Calculated properties

Compound & Space group & System & Theory & Result \\
\hline
BaRuRhP2 & I-4m2 & - & r²SCAN & ab-plane electron-phonon resistivity at 300 K 20.21 micro-ohm cm; c-axis ρ_e-ph at 300 K 73.21 micro-ohm cm; λ_ep 0.290; electronic MFP λ_e (T = 300 K) 9.635 nm \\
TiSrSi2O7 & Cmcm & +1.5% uniaxial strain along [001], other dimensions held & GW (G0W0 from HSE06) & calculated energy band gap 7.28 eV \\